Computed values

a-SiO2 terminated by OH at an areal density of 4.1 nm⁻², band of the symmetric C-H stretch of CH3 bonded to N (one mode per cell) at the reacting site after the step O-H* + (O)2Hf(NEtMe)2* → (O)3Hf(NEtMe)* + HNEtMe (earlier: Hf(NEtMe)4 binds at O-H and loses NEtMe as HNEtMe, then the grafted group loses NEtMe as HNEtMe to another O-H), slab model with a cell area of 1.5 nm²
functional: r2SCAN+rVV10
remark: one small patch, and a learned potential made the glass; the product may have lower forms
mean length of the stretching bonds: 1.097 Å
Cartesian force constant between the bond's two atoms (along the bond): 28.4 eV/Å²

H–Si(100)(2×1) with one Si–H bond per dimer atom, band of the C-C stretch of CH bonded to two C and Hf (mixed with the bend of CH bonded to two C and Hf; C-C stretch of CH3 bonded to C; the 3rd highest in wavenumber of 3 such; one mode per cell) at the reacting site after the step Si-H* + Hf(MeCp)2Me(OMe) → Si-Hf(MeCp)2(OMe)* + CH4, slab model with a cell area of 1.2 nm²
functional: DFT-PBEsol
remark: the product may have lower forms
mean length of the stretching bonds: 1.420 Å

β-Si3N4(0001) with 6.0 OH and 6.0 NH per nm², band of the antisymmetric N-C stretch of CH3 bonded to N (3 modes per cell) at the reacting site after the step O-H* + Hf(NMe2)4 → O-Hf(NMe2)3* + HNMe2, 1.5 nm² cell
functional: DFT-PBEsol
remark: the product may have lower forms
mean length of the stretching bonds: 1.446 Å